PBE+D2 gives PdCo (#187) a total magnetic moment per atom of 1.12 μB/atom. In experiments on PdCo (Fm-3m), the saturation moment per atom is 1.16 μB (extrapolated to 0 K and infinite field, magnetic induction). PBE+D3(BJ) gives a two-dimensional (2D) nanosheet of vanadium ditelluride (two layers, parallel, Te over V) a total magnetic moment per atom of 0.25 μB/atom. DFT-LDA gives VMoS₂TeSe (#156) (1 + 1 superlattice) a total magnetic moment per atom of 0.00 μB/atom. revPBE gives MnCoPt3Ni3 (Pmm2) (1 + 1 superlattice) a total magnetic moment per atom of 1.09 μB/atom.